{"formula": "Zr6Te5", "sg": "Amm2", "xc": "r2SCAN+rVV10", "formation energy from the elements [eV per atom]": -0.94}
{"formula": "LaScSi2B2O10", "sg": "Pc", "xc": "r²SCAN", "modulus of rigidity (G) [GPa]": 75, "Young's modulus [GPa]": 191}
{"formula": "K4TeSe", "sg": "P4/mmm", "xc": "r2SCAN+rVV10", "degree of cancellation of the positive thermal expansivity contribution by negative-γ phonon modes at room temperature (r2SCAN meta-GGA) [%]": 2}
{"formula": "Tm3Pd2In3", "sg": "P-62m", "xc": "r²SCAN", "volume [Å3/atom]": 22.3}
{"formula": "LaCoGe", "sg": "P4/nmm", "xc": "r²SCAN", "mass per unit volume [g cm⁻³]": 7.09, "energy above the lowest-energy combination of other phases [meV atom⁻¹]": 35, "cohesive energy [eV per atom]": 4.78, "density of states at the Fermi level [per eV per atom]": 0.35}
{"formula": "LiAuSc6I12", "sg": "R-3", "xc": "HSE06", "computed smallest direct gap [eV]": 1.28}
{"formula": "Ti7TaC8", "sg": "Fm-3m", "xc": "r²SCAN", "bulk modulus B_0 [GPa]": 273}
{"formula": "TaGa2(110) surface", "sg": "I4/mmm", "xc": "r²SCAN", "remark": "perhaps lowered by a distortion", "E_surf [J/m^2]": 1.00}
{"formula": "Ta4PtZn2(11-26) surface", "sg": "P6_222", "xc": "r²SCAN", "E_surf [J/m^2]": 2.54}
{"formula": "ZnInAsTe", "sg": "Pmn2_1", "xc": "r2SCAN+rVV10", "computed smallest direct gap [eV]": 0.85}
{"formula": "LiAgF6", "sg": "P-31c", "xc": "r2SCAN+rVV10", "formation energy from the elements [eV per atom]": -1.44}
{"formula": "LaAc2GaN3", "sg": "Cmc2_1", "xc": "r²SCAN", "modulus of rigidity (G) [GPa]": 45, "Young's modulus [GPa]": 116}
{"formula": "Nb2ZnAl7", "sg": "Amm2", "xc": "r²SCAN", "volume [Å3/atom]": 15.7}
{"formula": "TlV8Se14S2(001) surface", "sg": "Pm", "xc": "r²SCAN", "E_surf [J/m^2]": 0.04}
{"formula": "Li2CdSe2", "sg": "P4_2/nmc", "xc": "r2SCAN+rVV10", "formation energy from the elements [eV per atom]": -1.09}
{"formula": "Ca3MoO6", "sg": "R-3", "xc": "PBEsol", "mean specific surface energy of the Wulff polyhedron [J/m^2]": 0.91, "proportion of the equilibrium particle surface occupied by the dominant facet type [%]": 41, "flatness of the Wulff construction": 1.01, "equilibrium crystal shape (ECS) elongation": 1, "sphericity of the equilibrium crystal shape": 0.94, "nanoparticle formation energy (size 5 nm) [eV per atom]": -2.694}